Computed values

formula	space group	system	method	remark	result	measured
Sc-Mg-In compound Sc3MgIn4	P4/mmm, No. 123	-	r2SCAN	-	modulus of rigidity 42 GPa; Young's modulus 104 GPa	-
In2AlP3	I-4m2	-	the study of doping limits (r2SCAN, against HSE06's band edges)	-	n-type pinning energy below the CBM -0.31 eV; p-type Fermi level limit above E_v -0.21 eV	-
Fe-Zn compound Fe3Zn	Cmmm, No. 65	-	r2SCAN	-	volume per atom 12.2 A^3/atom	-
antiperovskite PbSr3O(110) surface	-	-	r2SCAN	-	work function φ 1.82 eV	-
V3Ti3Cr2Li4O16	P1, No. 1	-	r2SCAN+U	-	magnetic moment per atom 0.00 μ_B/atom	-
Hf2SiAs3(001) surface	P-4m2, No. 115	-	r2SCAN	on (001), C next to Hf, O to As and Hf	CO2 dissociated-state energy with the fragments next to each other (r2SCAN meta-GGA) 1.24 eV	-
Al31InSb16P16	C2, No. 5	-	HSEsol	-	E_f -0.44 eV/atom	-
scandium indium sulfide (ScInS3)	I4_1/amd, No. 141	neutral missing In atom (v_In), In-rich conditions	r2SCAN	-	formation enthalpy 4.34 eV	-
manganese scandium oxide (Mn2ScO4)	Imma, No. 74	neutral missing O atom (v_O), O-rich conditions	r2SCAN	-	formation enthalpy 4.28 eV	-
calcium palladium germanide (CaPd5Ge2)	Immm, No. 71	(103) surface	r2SCAN	-	molecular H2S adsorption energy (DFT, r2SCAN) -0.73 eV	-
Hf(CN2)2	Pbcn	-	r2SCAN	-	r2SCAN electronic dielectric constant 4.10	-
Cs3Cu4MnS8O32	P1, No. 1	-	r2SCAN+U	-	E_f -1.48 eV/atom	-
ScGeTe3	P2_1/m, No. 11	-	r2SCAN+rVV10	-	energy per unit area required to peel a layer from the bulk 21.0 meV Å⁻²; exfoliation energy per unit area without the van der Waals term 4.8 meV Å⁻²	-
thallium holmium selenide (TlHoSe2)	R-3m, No. 166	-	r2SCAN+rVV10	-	ρ 7.78 g/cm³	TlHoSe2 (monoclinic): density 7.4 g/cm³ (X-ray)
Hf-Nb-Mo compound HfNb6Mo2	C2/m, No. 12	-	r2SCAN	-	B_0 179 GPa	-
barium lanthanum oxide (Ba3LaO4)	C2/m, No. 12	-	r2SCAN+rVV10	-	magnetic moment per atom 0.00 μ_B/atom	-